Calculated properties

V_O near the orthorhombic HfO$_{2}$(100)/amorphous SiO$_{2}$ interface, site 0.3 Å inside orthorhombic HfO$_{2}$, counted from interface 1, coordinated to 2 Hf and 1 Si; HSE06 (remark: one site in one model; this method missed its lab check); isotropic part of the 29Si hyperfine tensor at the atom with the largest spin, charge state +1 -1341.8 MHz
fluorinated β-Ga2O3(010), with 2.9 terminal F and 8.7 bridging F per nm², surface F atom (bonded to Ga, and to Hf of the adsorbate; 0.3 Å below the adsorbate-free surface's top heavy atom; one of 3 alike) beside reacted HfCl4 (split into Cl3Hf (on F and Ga) and Cl (on Ga)), coverage 0.73 per nm²; r2SCAN+rVV10 (remark: the surface is metastable, as it has a lower form; other products may be lower); fluorine–gallium bond length 1.86 Å; bond length between surface F and adsorbate Hf 2.15 Å
W adatom on the Si-terminated (001) surface of C11b WSi$_{2}$, bulk-truncated surface, most stable termination; RPBE (remark: not checked against measurements; its lowest form is W on Si's site plus Si adatom; this ideal face wouldn't be stable in equilibrium; may not be converged with the cell's size); effective formation energy with chemical potentials set by the stoichiometric bulk crystal at 300 °C 1.24 eV
otherwise H-saturated Si(110), reaction GeCl4(g) → GeCl3* + Cl* (dissociative adsorption) at two top atoms that face each other across a trough (bare Si and bare Si), 1.25 nm² slab cell; r2SCAN+rVV10; Ge-Si bond length of the newly formed bond in the product 2.45 Å; Cl-Si bond length of the newly formed bond in the product 2.08 Å
(Sr, Ta) co-doped monoclinic HfO$_{2}$ (P21/c) with 3.12% Sr and 6.25% Ta on the cation sites, no applied stress, one SQS realization with cell contents Hf$_{29}$Ta$_{2}$SrO$_{64}$; GGA-PBEsol; average clamped static dielectric constant 19.0; smallest eigenvalue of the static ε$_{r}$ tensor at zero strain change 15.3; intermediate principal low-frequency dielectric constant at constant strain, ionic plus electronic 19.8; ε$_{max}$^S (static, largest principal value) 21.9
diamond-cubic Ge in Fd-3m, Ce on Ge's site; r²SCAN (remark: the spin is unsure); unpaired electron number in the q = +1 state 1; unpaired electron number in the q = -1 state 1; on-site magnetic moment of Ce in the +1 charge state, integrated over the PAW sphere 0.96 μ_B; on-site magnetic moment of Ce in the -1 charge state, integrated over the PAW sphere 0.97 μ_B
a-In-Ga-O (cation ratio In:Ga = 1:2), Ga atom (bonded to 4 O at 1.84 to 1.99 Å), quenched, defect-free, sample ID 7; r2SCAN with semicore states (remark: such values missed their lab check; a learned potential made the glass); C_Q(⁷¹Ga) 27.5 MHz
cleavage of the Si-C bond of SiF$_{3}$-CH$_{2}$NH$_{2}$ by water in aqueous solution, with SiF$_{3}$-CH$_{2}$NH$_{2}$ as a cluster model of a low-k film as made or after a plasma, associative mechanism, in pure water, 3 extra water molecules treated explicitly; ωB97M-V/C-PCM//B3LYP-D4 (remark: this method missed its lab check); largest free energy barrier at 25 °C measured from the reactants or any preceding minimum 133.1 kJ/mol; log10(k$_{Eyring}$/s⁻¹) per bond at 25 °C in pure water -10.5
NbAl$_{3}$ in I4/mmm, Ir diffusion by exchange with a vacancy, substituting for Al, as a complex with a vacant Al site; optB86b-vdW on r2SCAN geometries (remark: not checked against measurements); solute–vacancy binding energy (positive = attractive) -0.21 eV
gaseous IrH(CO)3, name: tricarbonylhydridoiridium; G0W0@ωB97X-D3(BJ)//ωB97X-D3(BJ) (remark: not checked against measurements); ionisation energy of occupied level 7, counted from the highest, degenerate levels grouped 16.3 eV; ionisation energy of occupied level 8, counted from the highest, degenerate levels grouped 16.7 eV; ionisation energy of occupied level 9, counted from the highest, degenerate levels grouped 17.7 eV; ionisation energy of occupied level 10, counted from the highest, degenerate levels grouped 19.5 eV; ionisation energy of occupied level 11, counted from the highest, degenerate levels grouped 20.1 eV; ionisation energy of occupied level 12, counted from the highest, degenerate levels grouped 35.4 eV
β-Si$_{3}$N$_{4}$(0001) with NH$_{2}$ and NH coverages of 6.0 and 6.0 nm⁻², band of the antisymmetric Hf-N stretch of NH2 bonded to Hf (mixed with the rock of NH2 bonded to Hf; the lower in wavenumber of 2 such; one mode per cell) at the reacting site after the step N-H* + N-Hf(NH2)3* → (N)2Hf(NH2)2* + NH3 (earlier: HfCl4 binds at N-H and loses Cl as HCl, then NH3 replaces the grafted group's Cl with NH2, releasing HCl (three times)), lateral cell size 1.5 nm²; GGA-PBEsol (remark: not checked against measurements; the product may have lower forms; rough, from few k-points); infrared intensity per cell, sum of the two in-plane polarizations 84 km/mol
Al$_{3}$Hf in I4/mmm, isolated [001] wire in vacuum, 0.63 nm in diameter,, D0_22, 16-atom repeat unit (Al$_{12}$Hf$_{4}$); RPBE on rescaled r2SCAN geometries (remark: not checked against measurements; partly reconstructed from the ideal cut); formation energy per atom relative to the parent bulk crystal at 0 K 1.114 eV/atom; energy relative to bulk, normalised to the nominal surface area (T = 0 K) 1.60 J/m^2
Pd substituting for one Si atom at a depth of 3.3 Å in Ni/Si-terminated NiSi(010), cell edges b₀ < a₀ < c₀; rev-vdW-DF2; height of the palladium atom over the uppermost atoms of the pristine surface -3.02 Å; Pd offset from the lattice site 0.43 Å; shortest d(Pd–Si) 2.43 Å; shortest d(Pd–Ni) 2.56 Å; Bader charge on Pd -0.39 e; maximum host-atom displacement 0.74 Å
amorphous InGaZnO_x (In/Ga/Zn molar ratio 1/3/6), Zn atom (bonded to 4 O at 1.91 to 2.00 Å), quenched, defect-free, sample ID 6; r2SCAN with semicore states (remark: such values missed their lab check; a learned potential made the glass; the sign means little, as η is near 1); zinc-67 quadrupolar coupling C_Q 11.6 MHz
ferroelectric o-phase (Pca21) ZrO$_{2}$ (001) layer between two grounded W (110) contacts, 8 cation planes thick, bcc W strained to fit the film, abrupt single-domain model, polarization counted from cubic fluorite, with 1/2 N added for each outermost cation at its top interface, polarized away from the top interface, planes counted from the interface that the polarization points away from; r2SCAN+rVV10 (remark: not checked against measurements); layer-averaged cation Bader charge (cation layer 1) 2.55 e; layer-averaged cation Bader charge (cation layer 2) 2.68 e; layer-averaged cation Bader charge (cation layer 3) 2.68 e; layer-averaged cation Bader charge (cation layer 4) 2.68 e; layer-averaged cation Bader charge (cation layer 5) 2.68 e; layer-averaged cation Bader charge (cation layer 6) 2.68 e
a-SiO$_{2}$ terminated by OH at an areal density of 4.1 nm⁻², band of the antisymmetric Mo-Cl stretch of Cl bonded to Mo (one mode per cell) at the reacting site before the step O-H* + (O)2MoCl3* → (O)3MoCl2* + HCl (earlier: MoCl5 binds at O-H and loses Cl as HCl, then the grafted group loses Cl as HCl to another O-H), lateral cell size 1.5 nm²; rev-vdW-DF2 (remark: one small patch, and a learned potential made the glass); mean internuclear distance r of the bonds taking part in the stretch 2.336 Å
the reaction Hf(N(CH3)2)2(NH3)* → Hf(HN(CH3)2)(N(CH3)2)(NH2)* on Hf/N-terminated HfN(100); harmonic transition-state theory on r2SCAN+rVV10//rev-vdW-DF2 (remark: the same calculation in rev-vdW-DF2 missed its lab check on barriers; further bonds break past the saddle); log10 of the forward rate constant in s⁻¹ at 200 °C 3.2; log10 of the forward rate constant in s⁻¹ at 300 °C 4.8; log10 of the forward rate constant in s⁻¹ at 400 °C 6.0; log10(k_−1/s⁻¹), reverse step, T = 300 °C 5.0
amorphous InGaZnO_x (In/Ga/Zn molar ratio 4/2/3), O atom (neighbours Ga at 1.80 Å (which has 4 O), Zn at 2.08 Å (4 O), In at 2.12 Å (5 O)), undefected host, quenched structure no. 6, broadening width 1 eV, energies corrected to reproduce the experimental peak in ZnO; r2SCAN with half a core hole (remark: not checked against measurements; a learned potential made the glass); peak absorption cross section at the oxygen K edge (1st peak out of 3) 1.16 Mb; O K-edge XAS peak cross-section (peak 2 of 3) 1.11 Mb; peak absorption cross section σ$_{peak}$ at the oxygen K edge (3rd peak out of 3) 0.47 Mb
gaseous Ru(CO)(CNMe), name: carbonyl(methyl isocyanide)ruthenium; binary-encounter-Bethe (BEB) theory on G0W0 levels//ωB97X-D3(BJ) (remark: not checked against measurements; a ground state's spin is unsure); maximum total electron-impact ionization cross section 18.6 Å²; electron energy at the peak of the ionisation cross section 73 eV
vacant Si site near the interface between a SiO$_{2}$ overlayer and Si$_{0.75}$Ge$_{0.25}$(110) constrained to the in-plane lattice of Si, 8.5 Å into Si$_{0.75}$Ge$_{0.25}$ from interface 2, local environment 1 Ge + 3 Si; HSE06 (remark: one site in one model; a nearby site is lower; a lower state of another sort isn't counted; this method missed its lab check); (-1/-2) charge transition level above the VBM of amorphous SiO$_{2}$ 4.72 eV; energy from the -1/-2 transition level up to the amorphous SiO$_{2}$ CBM 2.75 eV
attack by H$_{2}$F$_{3}$⁻(aq) on the SiON model cluster Si(OSiH$_{3}$)(NH$_{2}$)$_{2}$-NHSiH$_{3}$ with rupture of the Si–N bond, associative attack at 1 molar etchant, with 3 more water molecules included explicitly; ωB97M-V/SMD//B3LYP-D4 (remark: this method missed its lab check); ΔE(IM3, adduct) relative to separated reactants -185.4 kJ/mol; TS4 electronic energy for the H-transfer step referenced to the reactants at infinite separation -137.0 kJ/mol; ΔE(INT4, adduct) vs. separated reactants -147.2 kJ/mol; E(TS5) − E(separated reactants), H transfer -130.0 kJ/mol; electronic energy ΔE of intermediate 5 (adduct) with respect to the free reactants -151.6 kJ/mol; relative electronic energy of TS6 (Si-N breaking) vs. separated reactants -125.3 kJ/mol
Si-O bond-breaking step in wet etching of Ti silicate by aqueous HF (cluster model Si(OH)$_{3}$-OTi(OH)$_{3}$), associative attack at 1 molar etchant, with 3 more water molecules included explicitly; B3LYP-D4/C-PCM (remark: this method missed its lab check; the metal has fewer neighbors than in many solids, so may react far more easily than its film; the metal may hold too few waters; forms with a further bridge, which can be much lower, were left out); rise in G at 25 °C evaluated between the same two points as the ωB97M-V barrier 47.2 kJ/mol
OsAl in Pm$\bar{3}$m; RPBE on rescaled r2SCAN geometries (remark: not checked against measurements); area-normalized bulk ballistic conductance G$_{bal}$/A along [1$\bar{1}$0] at 300 K 1.33 ×10¹⁵ S/m²
gaseous SnH2Et, name: ethyldihydridotin; G0W0@ωB97X-D3(BJ)//ωB97X-D3(BJ) (remark: not checked against measurements); ionisation energy of occupied level 7, counted from the highest, degenerate levels grouped 13.2 eV; ionisation energy of occupied level 8, counted from the highest, degenerate levels grouped 14.4 eV; ionisation energy of occupied level 9, counted from the highest, degenerate levels grouped 15.5 eV; ionisation energy of occupied level 10, counted from the highest, degenerate levels grouped 15.9 eV; ionisation energy of occupied level 11, counted from the highest, degenerate levels grouped 16.4 eV; ionisation energy of occupied level 12, counted from the highest, degenerate levels grouped 20.4 eV